First-principles data

[LAK on r2SCAN geometries] InGaZnO4 in a low-density amorphous state at 5.53 g/cm³, O atom (bonded to 2 Ga and 1 Zn; 3.76 Å from the defect) at an O vacancy (charge 0; the missing O was bonded to 1 Ga and 3 Zn; nearest metals Zn at 1.7 Å, Ga at 1.8 Å, Zn at 2.2 Å, Zn at 3.3 Å and Zn at 3.5 Å) (remark: such values missed their lab check; a learned potential made the glass): quadrupole coupling C_Q of ¹⁷O = 5.26 MHz